Simulation summary

DFT (r2SCAN) run on TlPd2S3 [Pmm2] finished: density ρ = 6.47 g/cm³, formation energy ΔE_cp relative to the most competing phases = 137 meV atom⁻¹, cohesive energy per atom = 3.51 eV per atom, electronic DOS g(E_F) = 0.46 per eV per atom
isotropic Eliashberg theory in PBEsol run on Ra-Ac-Bi compound RaAc3Bi4 [Pm-3m] finished: superconducting T_c within the isotropic approximation to Eliashberg theory = 0.0 K
DFT (r2SCAN) run on PrAlO3 [Pm-3m] finished: density ρ = 6.74 g/cm³
DFT (r2SCAN) run on Na2SnS3 [C2/c] finished: low-frequency dielectric constant = 12.7
PBEsol, for the best-conducting or the mean polarisation run on indium tungsten oxide InWO3 [Pm-3m], wavelength: 633, thickness: 10 (remark: above a zero of ε1 at 1.56 eV that is too damped to count) finished: lowest plasmon energy ħω_p (highest-conductivity or averaged polarization) = 12.18 eV
Boltzmann equation in PET-MAD, on a structure that the potential relaxed and DFT didn't run on KLaF4 [P4/mmm], temperature: 300 finished: proportion of lattice thermal conductivity due to interband phonon tunnelling at 300 K (Boltzmann transport, machine-learned interatomic potential) = 5 %, four-phonon scattering fraction for heat-carrying phonons at 300 K (BTE, MLIP) = 9 %
r2SCAN+rVV10 run on CsInSBr2 [Pnma] finished: magnetic moment per atom = 0.00 Bohr magnetons per atom
DFT (r2SCAN) run on Sn3W8Se19 [P3] finished: heat of formation = -0.56 eV per atom